Computed values

PBEsol gives ZrCrN2 [P4/mmm] (+2.25% equibiaxial strain in (001)) a net magnetization of 0.7 μB/atom.
PBEsol predicts that MnPt2CoB2 [Cm] (+2.4% equibiaxial strain in (001)) has a net magnetization of 0.7 μB/atom.
PW91 predicts that fcc Fe (remark: not the ground state) has a net magnetization of 1.0 μB/atom. Measurements on Fe (fcc, Fm-3m) find a saturation moment per atom of 2.5 μB (film, metastable fcc, epitaxial, high-spin, lattice constant 3.65 A).
r2SCAN predicts that Na2Mn2F7 [Imm2] has a net magnetization of 0.8 μB/atom.
LDA gives TiTaO4 [Cmmm] ((100) biaxial strain, ε∥ = +1%, ε⊥ = 0) a net magnetization of 0.1 μB/atom.
PBE gives K2FeCoSe4 [C2] (+2.4% equibiaxial strain in (001)) a net magnetization of 0.1 μB/atom.
PBEsol gives Co2Ni2SiGe [P3m1] a net magnetization of 0.0 μB/atom.
PBE predicts that Sr2TiRuO6 [I4/m] (+1.6% equibiaxial strain in (001)) has a net magnetization of 0.2 μB/atom.
PBEsol gives MnVSb2 [P-3m1] a net magnetization of 1.1 μB/atom.
RPBE gives fcc Co a net magnetization of 1.7 μB/atom. When it is measured, the saturation moment per atom is 1.7 μB (close-packed cubic).
LDA predicts that WVS2Se2 [P-6m2] (+2% uniaxial strain along [1-100], other dimensions held) has a net magnetization of 0.0 μB/atom.
LDA predicts that CoNi3 [R-3m] (-1.5% equibiaxial strain in (0001)) has a net magnetization of 0.8 μB/atom. Measurements on unstrained Co0.25Ni0.75 (alloy, Fm-3m) find a saturation moment per atom of 0.89 μB.